* monoclinic AgHgSe in C2/m: r2SCAN+rVV10 average QTAIM charge of Ag 0.24 e, average QTAIM charge of Hg 0.26 e, average QTAIM charge of Se -0.50 e
* orthorhombic CsGdCdS3 in Cmcm, Mössbauer signal from 155Gd nuclei: r2SCAN+rVV10 Gd isomer shift relative to the SmPd3 source 0.52 mm/s, Gd quadrupole coupling constant 3.45 mm/s, electric field gradient V_zz at Gd 7.84 ×10²¹ V/m², Gd quadrupolar asymmetry parameter η_Q 0.80
* monoclinic Y6SiAs2Te3 in C2/m: r2SCAN+rVV10 electric field gradient V_zz at Si 0.30 ×10²¹ V/m², Si quadrupolar asymmetry parameter η_Q 0.04, electric field gradient V_zz at As 0.79 ×10²¹ V/m², As quadrupolar asymmetry parameter η_Q 0.34, As NQCC (absolute value) 5.91 MHz, highest NQR transition frequency for As 3.01 MHz
* tetragonal EuIr4B4 in P4_2/n: DFT (r2SCAN) Im ε_inter at ħω = 0.5 eV 41, Im ε_inter at ħω = 0.75 eV 26, Im ε_inter at ħω = 1 eV 20, Im ε_inter at ħω = 1.25 eV 20, Im ε_inter at ħω = 1.5 eV 19, Im ε_inter at ħω = 2 eV 16
* monoclinic Bi4As3Se in Pm: r2SCAN+rVV10 Im ε_inter at ħω = 3 eV 12, Im ε_inter at ħω = 5 eV 2.7
* CoAsTe in P21/c: DFT (r2SCAN) g(E_F) 0.12 per eV per atom
* orthorhombic Ti6GaSb in Amm2: DFT (r2SCAN) E_form -0.38 eV atom⁻¹
* rhombohedral La3Ni7Zn2 in R-3m: DFT (r2SCAN) average Bader volume of La 20.0 Å³, average Bader volume of Ni 14.6 Å³, average Bader volume of Zn 13.3 Å³